Simulation summary

| Compound | Space group | Theory | Bulk modulus [GPa] |
|---|---|---|---|
| trigonal Ni3Pt5 | P-3m1 | r2SCAN | 236 |
| MnCoAs | Pnma | r2SCAN | 90 |
| hexagonal Hf2S | P63/mmc | r2SCAN+rVV10 | 143 |
| cubic Cu4DyPd | F-43m | r2SCAN | 135 |
| monoclinic Mo2P | P21/m | r2SCAN | 245 |
| cubic Hf3Ru8Sn2Ti3 | Pm-3m | r2SCAN+rVV10 | 225 |
| Zr2TiSi2 | P4/mbm | r2SCAN | 140 |
| TlIn7Te8Se4 | P1 | r2SCAN+rVV10 | 24 |